Simulation summary

* Hf₂ZrZn [P2/m, monoclinic]: r²SCAN plasma energy 2.39 eV, √⟨v_F²⟩ 2.79 ×10⁵ m/s, ρ0λ product 26.2 ×10⁻¹⁶ Ω m², min. plasma freq. 1.76 eV, largest intraband plasma frequency 2.71 eV, resistivity scaling figure of merit ρλ for the best axis 21.2 ×10⁻¹⁶ Ω m²
* CuV2Te4 [Fd-3m]: r2SCAN+rVV10 plasma energy 2.21 eV, √⟨v_F²⟩ 3.04 ×10⁵ m/s, ρ0λ product 37.8 ×10⁻¹⁶ Ω m², transport spin polarization Pt -53 %
* Y6Pt2Se3S [C2/m]: r²SCAN plasma energy 2.27 eV, √⟨v_F²⟩ 3.12 ×10⁵ m/s, ρ0λ product 31.9 ×10⁻¹⁶ Ω m², min. plasma freq. 2.01 eV, largest intraband plasma frequency 2.60 eV, resistivity scaling figure of merit ρλ for the best axis 25.4 ×10⁻¹⁶ Ω m²
* La2Pd3Zn4Sn [P-4m2]: r²SCAN plasma energy 3.91 eV, √⟨v_F²⟩ 4.55 ×10⁵ m/s, ρ0λ product 15.7 ×10⁻¹⁶ Ω m², min. plasma freq. 2.21 eV, largest intraband plasma frequency 4.53 eV, resistivity scaling figure of merit ρλ for the best axis 11.9 ×10⁻¹⁶ Ω m²